fragmentation of surface-bound CH$_{3}$NCH into surface-bound CH$_{3}$N and CH on silicon-terminated CoSi$_{2}$(111) with 13.5 predeposited silicon atoms per square nanometer, lateral cell area: 1.12 nm² / rev-vdW-DF2 (remark: the surface itself rearranges) / C-N separation at the saddle point for the dissociating bond: 2.09 angstrom / transition-state imaginary-mode wavenumber with immobile slab atoms, sign dropped: 444 cm^-1 / net charge on the adsorbate at the saddle point (Bader partitioning): -2.38 e / ZPE difference between transition state and initial state: -0.06 eV
reaction CN* → C* + N* on Si-terminated tetragonal WSi2(112) / rev-vdW-DF2 (remark: a much lower path may exist) / C-N separation at the saddle point for the dissociating bond: 2.02 angstrom / transition-state imaginary-mode wavenumber with immobile slab atoms, sign dropped: 328 cm^-1 / net charge on the adsorbate at the saddle point (Bader partitioning): -3.45 e / ZPE difference between transition state and initial state: -0.05 eV